Q: What does r²SCAN+rVV10 with HSE06 band edges give for hexagonal Zr5Al3C(10-10) on orthorhombic CaSnO3(001) (remark: this method failed a lab check: a barrier's change between two metals on one substrate)?
A: The n-type Schottky barrier is 0.05 eV and the p-type Schottky barrier is 4.15 eV.

Task: estimate the r²SCAN+rVV10 result for P-3m1 SiTe2(0001) on Pnma CaZrO3(001) (remark: this method failed a lab check: work of separation).
Answer: separation work 0.34 J/m^2

Q: What does r²SCAN+rVV10 give for P63/mmc AuSn(10-11) on Pnma LaAsTe(101) (remark: this method failed a lab check: work of separation)?
A: The separation work is 1.15 J/m^2.

Q: What does r²SCAN+rVV10 give for Pmn21 Ag3PS4(100) on P2/c MgWO4(11-1)?
A: The separation work is 0.49 J/m^2, the minimum interfacial distance is 2.18 Å and the interface dipole is -0.21 eV.